DFT results

CdHgZnTe3 (P3m1), neutral Zn-on-Hg antisite (site 1 of 2), 36-atom cell | HISS | calculated largest energy gap near the Fermi level: 1.272 eV | calculated electronic gap between occupied and empty levels: 1.272 eV
triclinic CrCaP2O7 (P-1, No. 2) | HSEsol (remark: not the ground state) | calculated largest energy gap near the Fermi level: 4.067 eV | calculated electronic gap between occupied and empty levels: 4.067 eV | highest spin magnetic moment among all atomic sites: 3.308 Bohr magnetons
monoclinic indium niobate (P2/c, No. 13) | AM05 | calculated largest energy gap near the Fermi level: 3.224 eV | calculated electronic gap between occupied and empty levels: 3.224 eV
orthorhombic K-Zn-Bi compound K4ZnBi2 (C222_1, No. 20), bismuth-site antimony, 1 in 8 | r²SCANh | calculated largest energy gap near the Fermi level: 1.253 eV | calculated electronic gap between occupied and empty levels: 1.253 eV
tetragonal cesium iridium oxide (Cs3IrO4) (I4/mmm, No. 139) | DFT-HSE06 (remark: doubtful) | calculated largest energy gap near the Fermi level: 1.614 eV
CuInHfSe4 (Imma) | LAK | calculated largest energy gap near the Fermi level: 0.514 eV | calculated electronic gap between occupied and empty levels: 0.514 eV
MgCd2Se3 (Cm), neutral Se vacancy (site 6 of 6), 24-atom cell | r²SCAN-L | calculated largest energy gap near the Fermi level: 1.375 eV | calculated electronic gap between occupied and empty levels: 1.375 eV
LiZrPdAl (F-43m), Hf substituting for Zr, 1 in 8 | evGW0@r²SCAN | calculated largest energy gap near the Fermi level: 1.216 eV | calculated electronic gap between occupied and empty levels: 1.216 eV
ZrO2 (P42/nmc), Ag substituting for Zr, 25% Ag | DFT (LDA) | calculated largest energy gap near the Fermi level: 2.152 eV | calculated electronic gap between occupied and empty levels: 0.000 eV [expt.: undoped ZrO2 (tetragonal, P42/nmc): band gap = 5.8 eV]
cubic lanthana (Ia-3, No. 206), lanthanum-site tungsten (site 1 of 2), 1 in 16 | DFT-HSE06 | calculated largest energy gap near the Fermi level: 3.087 eV | calculated electronic gap between occupied and empty levels: 1.345 eV | net spin magnetisation per cell: 3 Bohr magnetons [expt.: La2O3 (C-form, Ia-3): optical gap = 5.6 eV (film, onset of strong absorption, UV absorption edge)]
orthorhombic gallium(III) selenide | HSE12s | calculated largest energy gap near the Fermi level: 1.672 eV | calculated electronic gap between occupied and empty levels: 1.672 eV [expt.: Ga2Se3 (phase not stated): band gap = 1.9 eV]
RbScF2Cl2 (P4/mmm), neutral Cl vacancy, 24-atom cell | GW (G0W0@r²SCAN) | calculated largest energy gap near the Fermi level: 4.856 eV | calculated electronic gap between occupied and empty levels: 2.413 eV
Cs2Li3GaO4 (Ibam), Mn substituting for Li (site 2 of 2), 1 in 12 | RS-DDH (remark: doubtful: the moment doesn't fit the electron count, so bands are partly filled on this k-mesh) | calculated largest energy gap near the Fermi level: 3.313 eV | calculated electronic gap between occupied and empty levels: 0.000 eV | net spin magnetisation per cell: 4.5 Bohr magnetons | highest spin magnetic moment among all atomic sites: 4.038 Bohr magnetons
orthorhombic AlGa3P3As (Pmm2, No. 25) | DD-RSH-CAM | calculated largest energy gap near the Fermi level: 2.094 eV | calculated electronic gap between occupied and empty levels: 2.094 eV
GaAlCl4 (P21/c), Se substituting for Cl (site 2 of 4), 1 in 16 | DFT (LDA) | calculated largest energy gap near the Fermi level: 2.688 eV | calculated electronic gap between occupied and empty levels: 0.157 eV
tetragonal HfSiC2 (P-4m2, No. 115), neutral vacancy on the hafnium sublattice, 32-atom cell | DFT-HSE06 | calculated largest energy gap near the Fermi level: 1.358 eV | calculated electronic gap between occupied and empty levels: 1.358 eV